PBE+D3(BJ) gives Se4SnV (space group P2/m, No. 10) (+2.4% uniaxial strain along [001]) a density of states within about 0.2 eV of the Fermi level of 0.566 states/eV per atom, a spin polarisation near the Fermi level of 37.97 %, a largest spin moment on one atom of 0.837 μB, an energy relative to the unstrained cell of 3.648 meV/atom and a uniaxial stress, positive in tension of 2.103 GPa.